DFT results

Compound  System  Method  Remark  Result
isolated neutral F–Cu atom pair  lowest electronic state found, head-on collision, by centre-of-mass energy  scalar-relativistic r²SCAN  not checked against measurements  distance of closest approach (at 1000 eV) 0.3985 Å; distance of closest approach (at 3000 eV) 0.2561 Å
isolated neutral As–Ta atom pair  lowest electronic state found, head-on collision, by centre-of-mass energy  scalar-relativistic PBE0  not checked against measurements; lacks spin-orbit coupling, which matters here  distance of closest approach (at 1 eV) 1.799 Å; distance of closest approach (at 3 eV) 1.737 Å; distance of closest approach (at 10 eV) 1.604 Å; distance of closest approach (at 30 eV) 1.401 Å; distance of closest approach (at 100 eV) 1.135 Å
isolated neutral Rh–Pt atom pair  lowest electronic state found, head-on collision, by centre-of-mass energy  scalar-relativistic PBE0  not checked against measurements; lacks spin-orbit coupling, which matters here  distance of closest approach (at 1 eV) 1.840 Å; distance of closest approach (at 3 eV) 1.770 Å; distance of closest approach (at 10 eV) 1.627 Å; distance of closest approach (at 30 eV) 1.437 Å; distance of closest approach (at 100 eV) 1.192 Å
an isolated pair of neutral Cd and Os atoms  lowest electronic state found, head-on collision, by centre-of-mass energy  scalar-relativistic CCSD(T)  not checked against measurements; lacks spin-orbit coupling, which matters here  distance of closest approach (at 1 eV) 2.235 Å; distance of closest approach (at 3 eV) 2.056 Å; distance of closest approach (at 10 eV) 1.800 Å; distance of closest approach (at 30 eV) 1.530 Å; distance of closest approach (at 100 eV) 1.235 Å
isolated neutral Te–Hf atom pair  lowest electronic state found, head-on collision, by centre-of-mass energy  scalar-relativistic ωB97M-V  not checked against measurements; lacks spin-orbit coupling, which matters here  distance of closest approach (at 1 eV) 1.988 Å; distance of closest approach (at 3 eV) 1.923 Å; distance of closest approach (at 10 eV) 1.776 Å; distance of closest approach (at 30 eV) 1.557 Å; distance of closest approach (at 100 eV) 1.257 Å
isolated neutral He–Ti atom pair  lowest electronic state found, head-on collision, by centre-of-mass energy  scalar-relativistic Hartree-Fock  not checked against measurements  distance of closest approach (at 1 eV) 1.918 Å; distance of closest approach (at 3 eV) 1.436 Å; distance of closest approach (at 10 eV) 1.111 Å; distance of closest approach (at 30 eV) 0.832 Å; distance of closest approach (at 100 eV) 0.551 Å; distance of closest approach (at 300 eV) 0.3676 Å
an isolated pair of neutral Se and Br atoms  lowest electronic state found, head-on collision, by centre-of-mass energy  scalar-relativistic MP2  not checked against measurements  distance of closest approach (at 1 eV) 1.804 Å; distance of closest approach (at 3 eV) 1.724 Å; distance of closest approach (at 10 eV) 1.568 Å; distance of closest approach (at 30 eV) 1.360 Å; distance of closest approach (at 100 eV) 1.086 Å; distance of closest approach (at 300 eV) 0.833 Å
an isolated pair of neutral Li and Pb atoms  lowest electronic state found, head-on collision, by centre-of-mass energy  scalar-relativistic ωB97M-V  not checked against measurements; lacks spin-orbit coupling, which matters here  distance of closest approach (at 1 eV) 1.832 Å; distance of closest approach (at 3 eV) 1.666 Å; distance of closest approach (at 10 eV) 1.368 Å; distance of closest approach (at 30 eV) 1.082 Å; distance of closest approach (at 100 eV) 0.800 Å
an isolated pair of neutral Cl and Ni atoms  lowest electronic state found, head-on collision, by centre-of-mass energy  scalar-relativistic ωB97M-V  not checked against measurements  distance of closest approach (at 1 eV) 1.537 Å; distance of closest approach (at 3 eV) 1.474 Å; distance of closest approach (at 10 eV) 1.332 Å; distance of closest approach (at 30 eV) 1.135 Å; distance of closest approach (at 100 eV) 0.885 Å; distance of closest approach (at 300 eV) 0.687 Å
isolated neutral Cr–Au atom pair  lowest electronic state found, head-on collision, by centre-of-mass energy  scalar-relativistic Hartree-Fock  not checked against measurements  distance of closest approach (at 1 eV) 2.105 Å; distance of closest approach (at 3 eV) 1.944 Å; distance of closest approach (at 10 eV) 1.681 Å; distance of closest approach (at 30 eV) 1.412 Å; distance of closest approach (at 100 eV) 1.109 Å; distance of closest approach (at 300 eV) 0.870 Å
isolated neutral Co–Ta atom pair  lowest electronic state found, head-on collision, by centre-of-mass energy  scalar-relativistic PBE0  not checked against measurements  distance of closest approach (at 300 eV) 0.841 Å; distance of closest approach (at 1000 eV) 0.639 Å; distance of closest approach (at 3000 eV) 0.4647 Å
isolated neutral Ca–Tc atom pair  lowest electronic state found, head-on collision, by centre-of-mass energy  scalar-relativistic Hartree-Fock  not checked against measurements  distance of closest approach (at 3 eV) 2.177 Å; distance of closest approach (at 10 eV) 1.655 Å; distance of closest approach (at 30 eV) 1.345 Å; distance of closest approach (at 100 eV) 1.045 Å; distance of closest approach (at 300 eV) 0.809 Å; distance of closest approach (at 1000 eV) 0.575 Å